Computed values

## Mg3Nb2O8 (C2/m)
GGA-PBEsol results
lowest optical phonon at the zone centre (negative if imaginary): 118.7 cm⁻¹
mean electronic relative permittivity: 3.684
long-wavelength refractive index (mean over directions): 1.919